| Compound | Case | Method | Remark | Result |
|---|---|---|---|---|
| formation of 2 OH* from H2O* and O* on the Cu(111) facet | - | optB88-vdW//rev-vdW-DF2 | not checked against measurements | energy change of the surface reaction, each species adsorbed on its own -0.56 eV |
| bond scission of adsorbed RuCl2(CO)2 that gives RuCl(CO)2* and Cl* on ruthenium (0001) | - | rev-vdW-DF2 | this method puts whole depositions too far uphill | energy change of the surface reaction, each species adsorbed on its own -0.01 eV |
| Al(C2H5)2F* → Al(C2H5)F* + C2H5* on Al/Rh-terminated RhAl(110) | - | optB88-vdW//rev-vdW-DF2 | this method puts whole depositions too far uphill | energy change of the surface reaction, each species adsorbed on its own -0.11 eV |
| clean Si(001) 2×1 | reaction SiH3Cl(g) → SiH2Cl* + H* (dissociative adsorption) at neighbouring atoms of two dimers in one row (bare Ge and bare Ge), surface supercell of 2.36 nm² | RPBE//r²SCAN+rVV10 | not checked against measurements; a state with two lone dangling bonds may have a lower, spin-polarized form | energy of the product relative to the separated reactants -0.62 eV |
| CCCCC* dissociation into CCC* and C2* on Mo(321) | - | r²SCAN+rVV10//rev-vdW-DF2 | not checked against measurements | energy change of the surface reaction, each species adsorbed on its own -0.65 eV |
| reaction CO* → C* + O* on Si-terminated hexagonal MoSi2(10-11) | - | optB88-vdW//rev-vdW-DF2 | not checked against measurements | energy change of the surface reaction, each species adsorbed on its own -0.81 eV |
| reaction Sc(Me-amd)(Cp)* → Sc(Me-amd)* + (Cp)* on Al/Sc-terminated Al3Sc(111) | Me-amd: N,N'-dimethylacetamidinate | RPBE//rev-vdW-DF2 | this method puts whole depositions too far uphill | energy change of the surface reaction, each species adsorbed on its own 0.67 eV |
| surface decomposition of Ta(CH3)2* to Ta(CH2)(CH3)* + H* on the Si termination of TaSi2(10-12) | - | rev-vdW-DF2 | this method puts whole depositions too far uphill | energy change of the surface reaction, each species adsorbed on its own -0.38 eV |
| amorphous SiO2 with 4.1 OH per nm², carrying the product of O-H* + Mo(PhEt)2 → O-Mo(PhEt)(PhEt·H)* | reaction Mo(PhEt)(PhEt·H)* + H2 → MoH(PhEt)(PhEt·H)* + H* (with that H on an atom that held the fragment), supercell area of 1.45 nm² | optB88-vdW//r²SCAN+rVV10 | not checked against measurements; a product has no bond to the surface, and might desorb; a structure isn't fully relaxed; one patch of a glass that a learned potential made; other bonds change too; the precursor's own reaction is doubtful; the slab has a lower form | energy change of reaction from isolated reactants to adsorbed products 0.01 eV |
| reaction Al(C2H5)2(acac)* → Al(C2H5)(acac)* + C2H5* on Al/Ni-terminated NiAl(110) | acac: acetylacetonate | RPBE//rev-vdW-DF2 | this method puts whole depositions too far uphill | energy change of the surface reaction, each species adsorbed on its own -1.02 eV |
| the reaction SiH(CH3)2* → SiHCH3* + CH3* on Ni(111) | - | RPBE//rev-vdW-DF2 | not checked against measurements | energy change of the surface reaction, each species adsorbed on its own 0.24 eV |
| reaction CoCp(CO)2* → Co(cyclo[CCHCHCHCH])(CO)2* + H* on Al/Co-terminated CoAl(110) | - | r²SCAN+rVV10//rev-vdW-DF2 | this method puts whole depositions too far uphill; the program warned about an electronic state; the slab's lower magnetic state isn't used | energy change of the surface reaction, each species adsorbed on its own -0.61 eV |
| Cu2O(100) slab with 5.6 bridge-bonded OH per nm² (native Cu oxide model) | reaction O-[C6H11]* + Hf(NMe2)4 → O-Hf(NMe2)3* + [C6H11]NMe2 (Hf(NMe2)4 = tetrakis(dimethylamido)hafnium) at a full inhibitor layer of 3-hexyne (bound by hexyne + H* → C6H11*; 2.8 per nm²), less one molecule per cell,, supercell area of 1.43 nm² | optB88-vdW//r²SCAN+rVV10 | not checked against measurements; other bonds change too; the separated products may be too high | net reaction energy with reactants and products at infinite separation 0.61 eV |
| MoCl3* dissociation to MoCl2* and Cl* on the Mo/N termination of β-Mo2N(001) | - | rev-vdW-DF2 | this method puts whole depositions too far uphill | energy change of the surface reaction, each species adsorbed on its own -0.37 eV |
| otherwise H-covered 4H-SiC(0001) | reaction GeH4(g) → GeH3* + H* (dissociative adsorption) at two neighbouring top atoms (bare Si and bare Si), 0.98 nm² cell | r²SCAN+rVV10 | not checked against measurements; its electronic state is in doubt; other bonds change too | energy of the product relative to the separated reactants -1.80 eV |
| NH2* → NH* + H* on the Ni/Si-terminated NiSi(010) surface (lattice parameters b < a < c) | - | optB88-vdW//rev-vdW-DF2 | not checked against measurements | energy change of the surface reaction, each species adsorbed on its own -0.33 eV |